First-principles data

Task: estimate the r2SCAN+rVV10 result for Sc2TeS2 (space group Immm).
Answer: highest mode slope 8.3 cm-1/GPa, highest mode Gruneisen parameter 1.34, least Gruneisen parameter of modes from 50 cm-1 -0.4 and bulk modulus 54 GPa